Calculated properties

a-ZrO2-GeO2-TeO2 (molar ratio 67:5:28) | r²SCAN (remark: a learned potential made the glass) | static dielectric constant: 19.1
a-Sb48Te27Se15S10 | r²SCAN (remark: a learned potential made the glass) | static dielectric constant: 40.5
a-SiO2-Li2O (molar ratio 96.9:3.1) | r²SCAN with HSE06's shift (remark: a learned potential made the glass) | calculated Tauc gap: 7.76 eV | refractive index at 633 nm: 1.468
a-Se94Ge6 | r²SCAN with HSE06's shift (remark: a learned potential made the glass) | refractive index at 1550 nm: 2.602
a-ZnO-Al2O3 (molar ratio 76.5:23.5) | r²SCAN with HSE06's shift (remark: a learned potential made the glass) | refractive index at 633 nm: 1.826
a-Te50Ge19Si16Sn15 | r²SCAN with HSE06's shift (remark: a learned potential made the glass) | refractive index at 1550 nm: 4.272
a-HfO2-La2O3-TiO2 (molar ratio 61.2:25:13.7) | r²SCAN+rVV10 (remark: a learned potential made the glass) | density: 7.509 g/cm³ | Young's modulus: 116 GPa | mean coordination of the cations: 6.51 | mean bond length: 2.268 Å | formation energy: -3.73 eV/atom
a-ZnO-ZrO2-SnO2 (molar ratio 64:20:16) | r²SCAN+rVV10 (remark: a learned potential made the glass) | density: 5.811 g/cm³ | Young's modulus: 110 GPa | mean coordination of the cations: 4.93 | mean bond length: 2.038 Å | formation energy: -2.12 eV/atom